Simulation summary

compound	case	functional	remark	result
HfCl4 adsorbed on Co(0001) precovered with 1 ML H in fcc hollows	undissociated, 1.19 molecules/nm²	r²SCAN+rVV10	-	nearest nonbonded approach of adsorbate Hf to surface H 3.56 Å; largest adsorption-induced change in Hf-Cl bond length 0.004 Å
methylated amorphous SiO2 (a model of SiOCH), with 2.8 Si-CH3 and 1.4 OH per nm²	reaction [C2H3O2]* + RuCpEt(CO)2 → [C2H3O2]Ru(C5H5)Et(CO)* + CO (RuCpEt(CO)2 = dicarbonyl(cyclopentadienyl)(ethyl)ruthenium) at a full inhibitor layer of acetic acid (bound by AcOH + OH* → C2H3O2* + H2O; 0.7 per nm²), 1.45 nm² cell	rev-vdW-DF2//r²SCAN+rVV10	not checked against measurements; an unconfirmed saddle; one patch of a glass that a learned potential made; the slab may have a lower form	E_TS − E(separated reactants) 1.98 eV; barrier height measured from the adsorbed state 2.51 eV